DFT results

Crystal & Space group & System & Functional & Result \\
\hline
CaPtH4 & Immm & - & TM & computed Eg (direct) 1.657 eV \\
trigonal Co2Pd3Ni & P3m1 & - & DFT-r2SCAN & V/N 13.0 A^3/atom \\
Hf2Ti2SSe7 & P3m1 & neutral Ti-on-Hf antisite (next to 3 S and 3 Se), 36-atom cell & r2SCAN+rVV10 & DOS near EF (about ±0.4 eV) 0.221 states/eV per atom \\
monoclinic Ba7CaPb16 & Pm & - & DFT-HSE06 & enthalpy of formation -0.52 eV/atom \\